First-principles data

monoclinic GaAl$_6$As$_6$Sb (Cm), neutral V$_{As}$ (site 3 of 6), 42-atom supercell, referenced to the pure elements
functional: DFT (r2SCAN)
defect formation enthalpy ΔH$_f$: 4.52 eV

triclinic Cd$_3$ZnS$_3$Te (P1), neutral V$_{Zn}$ (next to 4 S), 32-atom supercell, referenced to the pure elements
functional: hybrid DFT (HSE06)
remark: doubtful: it includes the strain energy of another functional's geometry
defect formation enthalpy ΔH$_f$: 4.57 eV

cubic Li$_2$CaGe (Fm-3m), neutral V$_{Ge}$, 64-atom supercell, referenced to the pure elements
functional: PET-MAD-S 1.6 (machine-learned potential)
defect formation enthalpy ΔH$_f$: 3.53 eV

hexagonal Mo$_2$GaB (P6$_3$/mmc), neutral B$_{Ga}$, 32-atom supercell, referenced to the pure elements
functional: PET-OMat-S (machine-learned potential)
defect formation enthalpy ΔH$_f$: 1.83 eV

rhombohedral Ag$_2$CuAl$_2$ (R3m), neutral Ag$_{Cu}$, 35-atom supercell, referenced to the pure elements
functional: DFT (PBEsol)
defect formation enthalpy ΔH$_f$: -0.01 eV

LiAlSi2O6 (C222), neutral O vacancy (3-fold site), 40-atom cell, from the pure elements
functional: DFT (r2SCAN)
defect formation enthalpy ΔH$_f$: 6.25 eV

tetragonal Nb$_3$Ni$_2$ (I4/mmm), neutral V$_{Ni}$, 25-atom simulation cell, Nb-rich chemical potentials
functional: DFT (r2SCAN)
defect formation enthalpy ΔH$_f$: 1.44 eV

Ga5Al2As6Sb (Cm), neutral Ga-on-Al antisite (next to 4 As), 42-atom cell, from the pure elements
functional: mBEEF
remark: doubtful: it includes the strain energy of another functional's geometry
defect formation enthalpy ΔH$_f$: 0.50 eV

tetragonal TaP (I4$_1$md), neutral Ta$_{i}$, 36-atom simulation cell, Ta-rich chemical potentials
functional: r²SCAN-L
remark: doubtful: it includes the strain energy of another functional's geometry
defect formation enthalpy ΔH$_f$: 7.19 eV

orthorhombic PtSnTe (Pca2$_1$), neutral V$_{Sn}$, 24-atom supercell, referenced to the pure elements
functional: DFT (PBEsol)
defect formation enthalpy ΔH$_f$: 3.24 eV

orthorhombic Ca$_3$Ag$_2$Zn (Cmmm), neutral H$_{i}$, 24-atom supercell, referenced to the pure elements
functional: SG4
remark: doubtful: it includes the strain energy of another functional's geometry
defect formation enthalpy ΔH$_f$: -0.34 eV

TaTi4C5 (I4/m), neutral C vacancy (next to 1 Ta and 5 Ti), 30-atom cell, from the pure elements
functional: DFT (PBEsol)
defect formation enthalpy ΔH$_f$: 0.61 eV